Simulation summary

At the PBEsol level, In$_2$La$_3$ in Immm, No. 71 shows an aggregate compressional wave velocity V$_P$ of 3.282 km s⁻¹, a transverse sound velocity v$_t$ of the polycrystalline aggregate of 1.751 km s⁻¹ and a Debye temperature from elastic wave velocities of 186.4 K.